DFT results

Within PBE+D3(BJ), indium monosulfide (InS) (space group P63/mmc) (on the lattice of InSe) is found to have a lowest optical phonon frequency at Γ (imaginary shown as negative) of 13.35 cm⁻¹.

Within GGA-PBEsol, RbAuSe (space group Cmcm) is found to have a low-frequency dielectric constant of 8.8.

rock-salt indium monoselenide was studied in r²SCAN+D3(BJ)-ATM+SOC, where its average DOS within approximately ±0.2 eV of the Fermi level equals 0.476 states/eV per atom.

InAlBN3 (space group P3m1) was studied in MACE-MPA-0 (machine-learned potential), where its lowest optical phonon frequency at Γ (imaginary shown as negative) equals 21.81 cm⁻¹.

Within SCAN, MoHfS4 (space group Cmmm) is found to have an average DOS within approximately ±0.2 eV of the Fermi level of 0.773 states/eV per atom.

Within DFT-LDA, a 2D sheet of PbSnO2 is found to have an EA of 2.49 eV.

Within GGA-PBEsol, Nb2O5 (space group Pmmn) (-2% uniaxial strain along [001]) is found to have a distance from niobium to the furthest atom in its first coordination sphere of 2.201 Å and a mean transverse normal strain of 0.335 %.

Co3Fe (space group P-3m1) (on the lattice of Co3Al) was studied in GGA-PBEsol, where its average DOS within approximately ±0.2 eV of the Fermi level equals 1.277 states/eV per atom, its mean Fermi velocity ⟨vF⟩ equals 2.277 10⁵ m/s, its spin polarization ratio near the Fermi energy equals -71.06 % and its highest spin moment of any atom equals 2.507 μ_B.